Calculated properties

formula  space group  system  method  remark  result
SrMgF4  Cmc21  holes  HSE06 + SOC  The holes are so heavy that they may hop rather than move in bands, which the calculation assumes  thermopower S with 1e+18 carriers/cm³ at 600 K 858 uV/K; thermopower S with 1e+19 carriers/cm³ at 600 K 660 uV/K; thermopower S with 1e+20 carriers/cm³ at 600 K 461 uV/K; thermopower S with 1e+21 carriers/cm³ at 600 K 263 uV/K
disodium hydrogen phosphate  P21/c  conduction electrons  HSE06 + SOC  -  thermopower S with 1e+18 carriers/cm³ at 600 K -495 uV/K; thermopower S with 1e+19 carriers/cm³ at 600 K -299 uV/K; thermopower S with 1e+20 carriers/cm³ at 600 K -125 uV/K
scandium tantalum sulfide ScTaS4  P2/m  conduction electrons  HSE06 + SOC  -  thermopower S with 1e+18 carriers/cm³ at 600 K -624 uV/K; thermopower S with 1e+19 carriers/cm³ at 600 K -445 uV/K; thermopower S with 1e+20 carriers/cm³ at 600 K -255 uV/K; thermopower S with 1e+21 carriers/cm³ at 600 K -73 uV/K
rubidium hexabromotitanate(IV)  Fm-3m  conduction electrons  HSE06 + SOC  -  thermopower S with 1e+18 carriers/cm³ at 600 K -793 uV/K; thermopower S with 1e+19 carriers/cm³ at 600 K -595 uV/K; thermopower S with 1e+20 carriers/cm³ at 600 K -396 uV/K; thermopower S with 1e+21 carriers/cm³ at 600 K -199 uV/K
Hg2Ge2As3P  C2  conduction electrons  r2SCAN + SOC  The undoped crystal's own electrons and holes change the coefficient by 10 μV/K or more up to 10¹⁸ per cm³ at 300 K, up to 10¹⁹ at 600 K and up to 10¹⁹ at 900 K, and the second set's often at heavier doping and lower temperature too. Those values hang on the gap, and on giving electrons and holes the same relaxation time. r2SCAN usually makes a gap too narrow. HSE06 gives these bands a gap of 0.04 eV  thermopower S with 1e+18 carriers/cm³ at 600 K -49 uV/K; thermopower S with 1e+19 carriers/cm³ at 600 K -83 uV/K; thermopower S with 1e+20 carriers/cm³ at 600 K -102 uV/K
Hg4Te2SeS  I-42m  conduction electrons  r2SCAN + SOC  The undoped crystal's own electrons and holes change the coefficient by 10 μV/K or more up to 10¹⁸ per cm³ at 300 K, up to 10¹⁹ at 600 K and up to 10¹⁹ at 900 K, and the second set's often at heavier doping and lower temperature too. Those values hang on the gap, and on giving electrons and holes the same relaxation time. r2SCAN usually makes a gap too narrow. HSE06 gives these bands no gap  thermopower S with 1e+18 carriers/cm³ at 600 K -51 uV/K; thermopower S with 1e+19 carriers/cm³ at 600 K -86 uV/K; thermopower S with 1e+20 carriers/cm³ at 600 K -54 uV/K
Ca6Ge2O  Fm-3m  conduction electrons  r2SCAN + SOC  The undoped crystal's own electrons and holes change the coefficient by 10 μV/K or more up to 10¹⁸ per cm³ at 600 K and up to 10¹⁹ at 900 K, and the second set's often at heavier doping and lower temperature too. Those values hang on the gap, and on giving electrons and holes the same relaxation time. r2SCAN usually makes a gap too narrow. HSE06 gives these bands a gap of 0.79 eV  thermopower S with 1e+18 carriers/cm³ at 600 K -398 uV/K; thermopower S with 1e+19 carriers/cm³ at 600 K -272 uV/K; thermopower S with 1e+20 carriers/cm³ at 600 K -113 uV/K; thermopower S with 1e+21 carriers/cm³ at 600 K -61 uV/K
barium strontium magnesium antimonide BaSrMgSb2  Cmc21  conduction electrons  r2SCAN + SOC  The undoped crystal's own electrons and holes change the coefficient by 10 μV/K or more up to 10¹⁸ per cm³ at 900 K, and the second set's often at heavier doping and lower temperature too. Those values hang on the gap, and on giving electrons and holes the same relaxation time. r2SCAN usually makes a gap too narrow. HSE06 gives these bands a gap of 0.87 eV  thermopower S with 1e+18 carriers/cm³ at 600 K -470 uV/K; thermopower S with 1e+19 carriers/cm³ at 600 K -276 uV/K; thermopower S with 1e+20 carriers/cm³ at 600 K -110 uV/K
BaIn2Te4  Cccm  holes  HSE06 + SOC  -  thermopower S with 1e+18 carriers/cm³ at 600 K 607 uV/K; thermopower S with 1e+19 carriers/cm³ at 600 K 410 uV/K; thermopower S with 1e+20 carriers/cm³ at 600 K 222 uV/K; thermopower S with 1e+21 carriers/cm³ at 600 K 77 uV/K
YRhTe  F-43m  electrons  r2SCAN + SOC  The undoped crystal's own electrons and holes change the coefficient by 10 μV/K or more up to 10¹⁸ per cm³ at 600 K and up to 10¹⁹ at 900 K, and the second set's often at heavier doping and lower temperature too. Those values hang on the gap, and on giving electrons and holes the same relaxation time. r2SCAN usually makes a gap too narrow. HSE06 gives these bands a gap of 0.79 eV  thermopower S with 1e+18 carriers/cm³ at 600 K -484 uV/K; thermopower S with 1e+19 carriers/cm³ at 600 K -322 uV/K; thermopower S with 1e+20 carriers/cm³ at 600 K -213 uV/K; thermopower S with 1e+21 carriers/cm³ at 600 K -94 uV/K
intermetallic RuGa2  Fddd  conduction electrons  HSE06 + SOC  -  thermopower S with 1e+18 carriers/cm³ at 600 K -352 uV/K; thermopower S with 1e+19 carriers/cm³ at 600 K -568 uV/K; thermopower S with 1e+20 carriers/cm³ at 600 K -377 uV/K; thermopower S with 1e+21 carriers/cm³ at 600 K -185 uV/K
strontium titanium tin oxide Sr2TiSnO6  C2/m  hole carriers  r2SCAN + SOC  -  thermopower S with 1e+18 carriers/cm³ at 600 K 788 uV/K; thermopower S with 1e+19 carriers/cm³ at 600 K 589 uV/K; thermopower S with 1e+20 carriers/cm³ at 600 K 392 uV/K; thermopower S with 1e+21 carriers/cm³ at 600 K 202 uV/K